First-principles data

We ran PBEsol on a (100)-oriented GaAl4PAs4 surface (space group Imm2) (8.0 Å film) and found that its electron affinity is 4.25 eV.
We ran optB88-vdW on a (010)-oriented HgZn2O3 surface (space group Fdd2) (10.2 Å film) and found that its electron affinity is 4.54 eV.
When a (100)-oriented AgCu2PSe4 surface (space group I-42m) (14.3 Å film) is calculated with r2SCAN, the electron affinity is 4.39 eV.
We ran r2SCAN on a (001)-oriented Mg2GeO4 surface (space group Fddd) (8.1 Å film) and found that its electron affinity is 3.42 eV.
When a sheet of TaWReS6 (space group Cm) (2 layers) is calculated with r2SCAN (remark: doubtful), the electron affinity is 4.52 eV.
When a (001)-oriented Ag4TeO5 surface (space group I4/m) (3.9 Å film) is calculated with HISS (remark: doubtful: this k-mesh is coarse for a metal), the electron affinity is 4.89 eV.
We ran r2SCAN on a (010)-oriented AgCd2GaSe4 surface (space group Cm) (4.2 Å film) and found that its electron affinity is 3.69 eV.
We ran r2SCAN+D3(BJ) on a free-standing 2D crystal of InSbSe (space group Pm) (2 layers) (remark: doubtful) and found that its electron affinity is 3.63 eV.
When a (110)-oriented CaSiN2 surface (space group I-42d) (3.7 Å film) is calculated with r2SCAN+D3(BJ)-ATM, the electron affinity is 1.81 eV.
When a (11-20)-oriented RbScHgBr6 surface (space group P312) (7.1 Å film) is calculated with r2SCAN, the electron affinity is 4.28 eV.
We ran HSE06 on the (010) surface of Zn2SeTe (space group Cm) (10.4 Å film) and found that its electron affinity is 3.35 eV.
When a (100)-oriented PbHg4Se5 surface (space group Imm2) (6.6 Å film) is calculated with r2SCAN, the electron affinity is 4.29 eV.
When a (11-20)-oriented MgAgCl3 surface (space group R-3) (6.5 Å film) is calculated with HISS, the electron affinity is 3.20 eV.
We ran HLE16 on the (001) surface of CuGaOS (space group P21/c) (8.8 Å film) and found that its electron affinity is 4.58 eV.
We ran PBEsol on the (11-20) surface of MgCd2STe2 (space group P3m1) (6.6 Å film) and found that its electron affinity is 3.80 eV.
We ran HISS on a (110)-oriented MgZnS2 surface (space group I-42d) (9.8 Å film) and found that its electron affinity is 2.79 eV.
When a (11-20)-oriented Cd3Zn2SSe4 surface (space group R3m) (4.1 Å film) is calculated with r2SCAN, the electron affinity is 3.59 eV.
We ran mBEEF on a (11-20)-oriented AuCuGa2O4 surface (space group P-6m2) (7.5 Å film) and found that its electron affinity is 4.35 eV.
When the (100) surface of In2Ga3As2Sb3 (space group Imm2) (4.3 Å film) is calculated with HSE06, the electron affinity is 3.87 eV.
When a (100)-oriented Cs2NbSeCl5 surface (space group I4mm) (14.6 Å film) is calculated with LDA, the electron affinity is 4.81 eV.
We ran HSE06 on a (110) film of Cs2In2As2S (about 12 Å thick (on the ordered crystal's own axes), with Tl for the outermost Cs) and found that its electron affinity is 3.17 eV.
We ran HSE06 on a (001)-oriented HgP2 surface (space group P43212) (4.9 Å film) and found that its electron affinity is 3.26 eV.
We ran PBEsol on the (11-20) surface of SrBeAsH (space group P3m1) (5.9 Å film) and found that its electron affinity is 3.25 eV.
We ran LDA on a (100)-oriented KLi2SbSe4 surface (space group I-42m) (10.5 Å film) and found that its electron affinity is 4.31 eV.